Calculated properties

B19 IrMo (space group Pmma, no. 51) by DFT-r2SCAN → formation energy -0.34 eV per atom
Mn₆LaGe₆ (space group Cmmm, no. 65) by DFT-r2SCAN → formation energy -0.24 eV per atom
Fe9Ga7O24 (space group P1) by DFT-r2SCAN → formation energy -1.83 eV per atom
BaCoF4 (space group Cmc21) by DFT-r2SCAN → formation energy -3.23 eV per atom